Simulation summary

* NaGe<sub>28</sub>MoTe<sub>6</sub>Se<sub>24</sub> [No. 1]: DFT (r2SCAN) G 20 GPa, modulus of elasticity in tension 46 GPa